| Crystal | Symmetry | Theory | Result |
|---|---|---|---|
| YScCu₂As₄ | P4mm, no. 99 | DFT-r2SCAN | imaginary part of the dielectric constant due to interband transitions at 3 eV 15; imaginary part of the dielectric constant due to interband transitions at 5 eV 8.6 |
| LaNiCu₂ | R3m, no. 160 | DFT-r2SCAN | imaginary part of the dielectric constant due to interband transitions at 3 eV 11; imaginary part of the dielectric constant due to interband transitions at 5 eV 5.2 |
| ε-ZrH2 | I4/mmm | DFT-r2SCAN | imaginary part of the dielectric constant due to interband transitions at 0.5 eV 40; imaginary part of the dielectric constant due to interband transitions at 0.75 eV 35; imaginary part of the dielectric constant due to interband transitions at 1 eV 29; imaginary part of the dielectric constant due to interband transitions at 1.25 eV 26; imaginary part of the dielectric constant due to interband transitions at 1.5 eV 22; imaginary part of the dielectric constant due to interband transitions at 2 eV 18 |
| Sc₄GeSiC₂ | P-6m2, no. 187 | DFT-r2SCAN | imaginary part of the dielectric constant due to interband transitions at 3 eV 9.6; imaginary part of the dielectric constant due to interband transitions at 5 eV 7.7 |
| ZrNi₂Rh | P4/mmm, no. 123 | DFT-r2SCAN | imaginary part of the dielectric constant due to interband transitions at 0.5 eV 17; imaginary part of the dielectric constant due to interband transitions at 0.75 eV 21; imaginary part of the dielectric constant due to interband transitions at 1 eV 21; imaginary part of the dielectric constant due to interband transitions at 1.25 eV 20; imaginary part of the dielectric constant due to interband transitions at 1.5 eV 20; imaginary part of the dielectric constant due to interband transitions at 2 eV 36 |
| CuTaS₂ | P6₃/mmc, no. 194 | DFT-r2SCAN | imaginary part of the dielectric constant due to interband transitions at 0.5 eV 0.00; imaginary part of the dielectric constant due to interband transitions at 0.75 eV 0.16; imaginary part of the dielectric constant due to interband transitions at 1 eV 5.4; imaginary part of the dielectric constant due to interband transitions at 1.25 eV 9.5; imaginary part of the dielectric constant due to interband transitions at 1.5 eV 9.7; imaginary part of the dielectric constant due to interband transitions at 2 eV 13 |
| CuAu3Zn | C2/c | DFT-r2SCAN | imaginary part of the dielectric constant due to interband transitions at 0.5 eV 51; imaginary part of the dielectric constant due to interband transitions at 0.75 eV 33; imaginary part of the dielectric constant due to interband transitions at 1 eV 21; imaginary part of the dielectric constant due to interband transitions at 1.25 eV 11; imaginary part of the dielectric constant due to interband transitions at 1.5 eV 5.4; imaginary part of the dielectric constant due to interband transitions at 2 eV 3.0 |
| Y₄Sb₂PTe | P2/m, no. 10 | r²SCAN+rVV10 | imaginary part of the dielectric constant due to interband transitions at 0.5 eV 2.6; imaginary part of the dielectric constant due to interband transitions at 0.75 eV 0.65; imaginary part of the dielectric constant due to interband transitions at 1 eV 1.5; imaginary part of the dielectric constant due to interband transitions at 1.25 eV 4.9; imaginary part of the dielectric constant due to interband transitions at 1.5 eV 6.5; imaginary part of the dielectric constant due to interband transitions at 2 eV 8.4 |
| TiMo | Amm2, no. 38 | DFT-r2SCAN | imaginary part of the dielectric constant due to interband transitions at 3 eV 19; imaginary part of the dielectric constant due to interband transitions at 5 eV 13 |
| Sr₂Pt₄Bi₃Sb | P-4m2, no. 115 | r²SCAN+rVV10 | imaginary part of the dielectric constant due to interband transitions at 0.5 eV 75; imaginary part of the dielectric constant due to interband transitions at 0.75 eV 38; imaginary part of the dielectric constant due to interband transitions at 1 eV 25; imaginary part of the dielectric constant due to interband transitions at 1.25 eV 22; imaginary part of the dielectric constant due to interband transitions at 1.5 eV 18; imaginary part of the dielectric constant due to interband transitions at 2 eV 15 |
| Sr₃PtAl₃Ge₂ | P-62m, no. 189 | DFT-r2SCAN | imaginary part of the dielectric constant due to interband transitions at 0.5 eV 11; imaginary part of the dielectric constant due to interband transitions at 0.75 eV 14; imaginary part of the dielectric constant due to interband transitions at 1 eV 18; imaginary part of the dielectric constant due to interband transitions at 1.25 eV 24; imaginary part of the dielectric constant due to interband transitions at 1.5 eV 28; imaginary part of the dielectric constant due to interband transitions at 2 eV 23 |
| TaRh₆Be₅ | Immm, no. 71 | DFT-r2SCAN | imaginary part of the dielectric constant due to interband transitions at 0.5 eV 94; imaginary part of the dielectric constant due to interband transitions at 0.75 eV 45; imaginary part of the dielectric constant due to interband transitions at 1 eV 25; imaginary part of the dielectric constant due to interband transitions at 1.25 eV 21; imaginary part of the dielectric constant due to interband transitions at 1.5 eV 20; imaginary part of the dielectric constant due to interband transitions at 2 eV 20 |
| Ta₂PtS₆ | C2/m, no. 12 | r²SCAN+rVV10 | imaginary part of the dielectric constant due to interband transitions at 0.5 eV 11; imaginary part of the dielectric constant due to interband transitions at 0.75 eV 6.6; imaginary part of the dielectric constant due to interband transitions at 1 eV 2.7; imaginary part of the dielectric constant due to interband transitions at 1.25 eV 2.1; imaginary part of the dielectric constant due to interband transitions at 1.5 eV 2.7; imaginary part of the dielectric constant due to interband transitions at 2 eV 3.8 |
| Tm₆Cu₁₆Al₇ | Fm-3m, no. 225 | DFT-r2SCAN | imaginary part of the dielectric constant due to interband transitions at 3 eV 9.8; imaginary part of the dielectric constant due to interband transitions at 5 eV 7.2 |
| HfRuIrZn | F-43m, no. 216 | DFT-r2SCAN | imaginary part of the dielectric constant due to interband transitions at 3 eV 12; imaginary part of the dielectric constant due to interband transitions at 5 eV 15 |
| WNi₆Rh | I4/mmm, no. 139 | DFT-r2SCAN | imaginary part of the dielectric constant due to interband transitions at 3 eV 21; imaginary part of the dielectric constant due to interband transitions at 5 eV 6.8 |